Calculated properties

short-circuited Pt(110)/Hf0.5Zr0.5O2(001)/Pt(110) capacitor with a monoclinic (P21/c) film, 8 cation planes thick, ordered alloy, clamped to the polar phase's lattice, twofold axis a along the polar phase's long axis, fcc Pt strained to fit the film, abrupt single-domain model by r2SCAN+rVV10 (remark: the same calculation in HSE06 missed its lab check; the electrode is strained by up to 5.7%; an electrode reconstructed) -> ΦBn averaged over both interfaces 1.96 eV, hole Schottky barrier φp (top and bottom interface average) 2.39 eV